Calculated properties

DFT-PBEsol gives tetragonal RbCl2 (I4/mmm, no. 139) a C11 of 19.36 GPa, a C12 of 9.32 GPa, a C13 of -4.21 GPa, a C33 of 33.90 GPa and a C44 of -1.36 GPa.
TM predicts that Al substituting for B in MoB3 (R-3m) (1 in 24) has a DOS within ~0.4 eV of EF of 0.142 states/eV per atom.
MS-B86bl predicts that P on the Sb site (P_Sb) (site 1 of 3) in orthorhombic Ca2TiPd3Sb4 (C222, no. 21) (1 out of 12) (remark: doubtful: it includes the strain energy of another functional's geometry) has an energy of substitution of 0.4 eV.
HSE12s predicts that a (100)-oriented surface of orthorhombic cesium calcium bromide (Cmcm, no. 63) (8.6 Å thick layer) has a computed min. direct gap of 4.562 eV.
optB88-vdW predicts that a (001)-oriented surface of monoclinic Ge5Si (P2_1/m, no. 11) (9.7 Å thick hydrogen-passivated film) has an E_vac − E_VBM of 4.3 eV.
Tersoff (force field) gives orthorhombic Si3Ge (Fmm2, no. 42) a cell volume per atom of 22 Å3/atom.
PBEsol+SOC predicts that Pd on the Mg site (Pd_Mg) in cubic magnesium peroxide (Pa-3, no. 205) (1 out of 16) has a net μ_spin per cell of 1.993 μ_B, a maximum spin magnetic moment on a single atom of 1.177 μ_B and a highest atom-resolved orbital moment mL in absolute value of 0.156 μ_B.
DFT (LDA) gives a neutral Ge vacancy in Y3AgAl3Ge2 (P31m) (27-atom cell, from the pure elements) (remark: doubtful: it includes the strain energy of another functional's geometry) a formation enthalpy of 2.5 eV.
MACE-MPA-0 (machine-learned potential) predicts that Cs2CdGeS2O2 (C2) has an ω_max(Γ) of the simulation cell of 648.3 cm⁻¹.
DFT (r2SCAN) predicts that tetragonal Hf4NbC2N3 (I4mm, no. 107) has a DOS within ~0.4 eV of EF of 0.285 states/eV per atom.
DFT-PBEsol predicts that Mg on the In site (Mg_In) (site 1 of 3) in hexagonal Pt3In2 (P6_3/mmc, no. 194) (1 out of 16) has an energy of substitution of -0.3 eV.
DFT (r2SCAN) gives monoclinic HfTiGe4 (C2/m, no. 12) a DOS within ~0.2 eV of EF of 0.483 states/eV per atom.
DFT (r2SCAN) predicts that rhombohedral BaLaPSe (R3m, no. 160) has a VRH shear modulus G of 32.13 GPa, a VRH Young's modulus of 80.32 GPa, a C11 of 94.82 GPa, a C12 of 29.40 GPa, a C13 of 36.12 GPa and a C33 of 89.12 GPa.
hybrid DFT (HSE06) gives a (100)-oriented surface of orthorhombic CrAsTe (Pca2_1, no. 29) (12.6 Å thick layer) an E_vac − E_VBM of 5.3 eV.
DFT-PBEsol predicts that monoclinic Mg2Nb2O7 (C2/m, no. 12) has an electron effective mass of 1.88 m_0.
OFR2 gives Sr substituting for Ac in AcScO3 (Imma) (1 in 8) (remark: doubtful: the moment doesn't fit the electron count, so bands are partly filled on this k-mesh) a net μ_spin per cell of 0.780 μ_B and a maximum spin magnetic moment on a single atom of 0.050 μ_B.
DFT-PBEsol predicts that Ba3HfTiMnO9 (P3m1) has a cell volume per atom of 13 Å3/atom.
optB86b-vdW+SOC predicts that the (100) surface of NpAsS (P4/nmm) (5.7 Å film) has a work function Φ of 4.1 eV.
hybrid DFT (HSE06) gives Co3Ni2O8 (C2/m) a maximum spin magnetic moment on a single atom of 1.547 μ_B.
DFT-PBEsol predicts that a (110)-oriented surface of tetragonal La5AgZn4 (P4/mmm, no. 123) (10.5 Å thick layer) (remark: doubtful: the cells may differ in a second way, such as a distortion that only some of them made, so their differences needn't come from the stated change) has a DOS within ~0.2 eV of EF of 0.947 states/eV per atom.
r2SCAN+SOC predicts that a (110)-oriented surface of tetragonal TaAu2Cu (P4mm, no. 99) (6.1 Å thick layer) has a DOS within ~0.2 eV of EF of 0.631 states/eV per atom.
DFT-PBEsol predicts that a neutral missing Ru atom (V_Ru) (4-fold site) in hexagonal ScRu6P4 (P-6m2, no. 187) (33-atom host supercell) has a DOS within ~0.4 eV of EF of 0.512 states/eV per atom.
WC predicts that a (001)-oriented surface of orthorhombic BiAlO3 (Pcca, no. 54) (9.8 Å thick layer) (remark: doubtful: it includes the strain energy of another functional's geometry) has a surface formation energy of 1.5 J/m^2.
DFT (LDA) predicts that Ti substituting for Zr in ScZrPd6 (P4/mmm) (1 in 4) (remark: doubtful: it includes the strain energy of another functional's geometry) has an energy of substitution of 0.9 eV.
RS-DDH predicts that Te on the S site (Te_S) (site 4 of 4) in trigonal In3GaSe2S2 (P3m1, no. 156) (1 out of 12) has a computed largest Eg near the Fermi energy of 1.488 eV and a computed gap between the highest occupied and lowest unoccupied levels of 1.488 eV.
DFT (r2SCAN) predicts that the (0001) surface of CaY3 (P63/mmc) (11.4 Å film) has a computed Eg of 0.0 eV.
PET-MAD-S 1.6 (machine-learned potential) predicts that monoclinic FrRbCu2Te2 (Cm, no. 8) (remark: without LO-TO splitting) has a highest phonon wavenumber at q = 0 (without LO–TO splitting) of 214 cm⁻¹.
DFT-PBEsol gives a (110)-oriented surface of tetragonal Ca2LaNi (P4mm, no. 99) (7.5 Å thick layer) a surface formation energy of 0.7 J/m^2.
DFT (r2SCAN) gives scheelite-type YVO4 (I41/a) a computed largest Eg near the Fermi energy of 3.175 eV and a computed gap between the highest occupied and lowest unoccupied levels of 3.175 eV. In experiments on YVO4 (I41/amd), the band gap is 3.7 eV (phosphor host, Eu activated).
DFT-PBEsol gives the (110) surface of MnCo4Al5 (P4/mmm) (4.0 Å film) a work function Φ of 4.7 eV.
DFT-PBEsol gives vanadium on the Sn site in Sr2PbO4-type cadmium stannate (1 out of 4) a net μ_spin per cell of 0.938 μ_B and a maximum spin magnetic moment on a single atom of 0.759 μ_B.
mBEEF predicts that a (11-20)-oriented surface of rhombohedral CdZn4S2Se3 (R3m, no. 160) (4.0 Å thick layer) has a computed min. direct gap of 2.899 eV.